First-principles data

crystal, space group, system, experiment, functional, result
PtIr2Cu3, P-6m2, +2.25% biaxial strain in the (0001) plane, -, DFT-r2SCAN, volume 14 Å³ per atom
L12 Fe3Pt, Pm-3m, +2.4% biaxial strain in the (110) plane, "unstrained Fe3Pt (ordered fcc, Pm-3m): ordered moment = 2.7 μB (for Fe)", DFT-r2SCAN, "density of states within about 0.2 eV of the Fermi level 0.679 states/eV per atom; mean Fermi velocity 3.723 10⁵ m/s; spin polarisation near the Fermi level -69.67 %; largest spin moment on one atom 3.117 μB; energy relative to the unstrained cell -4.006 meV/atom; mean in-plane stress, positive in tension 1.692 GPa"
In3GaAsSb3, R3m, -, -, DFT-r2SCAN, lowest optical phonon at the zone centre (negative if imaginary) 30.72 cm⁻¹
antiperovskite Ti3InC, Pm-3m, -, -, DFT-PBEsol, volume 15 Å³ per atom